DFT results

| Formula | Space group | Functional | E_form [eV/atom] | lab value |
|---|---|---|---|---|
| Ir3Fe | #139 | r2SCAN | 0.2 | - |
| AlGeSe | #166 | vdW-DF-cx | -0.5 | - |
| RhMo3Ta4 | #47 | r2SCAN | -0.3 | - |
| SnGa4S4 | #205 | r2SCAN | -0.7 | - |
| Pb4P3 | #166 | r²SCAN+rVV10 | 0.0 | - |
| CdNi2Gd | #51 | r2SCAN | -0.3 | - |
| In2CaO4 | #227 | r2SCAN | -2.2 | - |
| Co2Sc3Ge3 | #63 | r2SCAN | -0.7 | - |
| Al2ZnO4 spinel | #227 | r2SCAN | -2.9 | formation enthalpy = -493.6 kcal/mol (gahnite, 298 K) |
| Cu3DyS3 | #148 | r2SCAN | -1.0 | - |
| PbSr3I8 | #2 | r2SCAN | -1.6 | - |
| Al8FeSi7O28 | #1 | r2SCAN | -3.0 | - |